Simulation summary

Formula & Space group & Case & Functional & Volume per atom [Å3/atom] \\
\hline
SrSbN & P2$_1$/m, no. 11 & - & HSE06 & 23.9 \\
CdZn$_5$Te$_6$ & P3m1, no. 156 & - & MACE-MPA-0 (machine-learned potential) & 31.0 \\
Hf$_2$GaP & P6$_3$/mmc, no. 194 & - & r2SCAN & 19.0 \\
LaPdIrGe$_2$ & I$\bar{4}$m2, no. 119 & - & HSE06 & 19.0 \\
Zr2PdSi2 & Immm & - & PBEsol & 16.6 \\
IrAg2Cu3 & P2/m & - & TM & 13.6 \\
ZrAgIn & F-43m & - & LDA & 21.4 \\
In$_3$GaP$_2$Sb$_2$ & Cm, no. 8 & P = 2 GPa & r2SCAN & 27.7 \\
Cu$_2$CdSiSSe$_3$ & Cm, no. 8 & - & PET-MAD-S 1.6+D3(BJ) (machine-learned potential) & 21.1 \\
CdSnAsSb & R3m, no. 160 & - & r2SCAN & 31.7 \\
KRbTl2O2 & Cm & -2.4% biaxial strain in the (010) plane & PET-OMat-S+D3(BJ) (machine-learned potential) & 23.7 \\
Ti3Pt3SnSi2 & Imm2 & - & r2SCAN & 17.8 \\